bromine-passivated (2×1) reconstruction of the silicon (001) surface, outside the reaction site, reaction SiH2Cl2(g) → SiHCl2* + H* (dissociative adsorption) at the two atoms of one dimer (bare Si and bare Si), in-plane supercell area 2.36 nm² by rev-vdW-DF2//r²SCAN+rVV10 (remark: r2SCAN+rVV10 missed its lab check on barriers) => energy barrier measured from the adsorbed state 0.45 eV, apparent barrier referenced to separated reactants -0.19 eV, ΔE‡_rev 1.80 eV, ΔE‡_overall, largest rise from any state to a subsequent one 0.45 eV
amorphous SiO₂ surface with an OH density of 4.1 nm⁻², reaction O-H* + Ru(dmpd)2 → O-Ru(dmpd)* + Hdmpd (Ru(dmpd)2 = bis(2,4-dimethylpentadienyl)ruthenium), in-plane cell area 1.45 nm² by HSE06-D3(BJ)//r²SCAN+rVV10 (remark: r2SCAN+rVV10 missed its lab check on barriers; a higher saddle may lie on the way; a lower path may exist; one patch of a glass that a learned potential made; the saddle may be that of another motion; the slab has a lower form) => reaction barrier from the adsorbed state 1.55 eV, transition-state energy referenced to the reactants at infinite separation 0.18 eV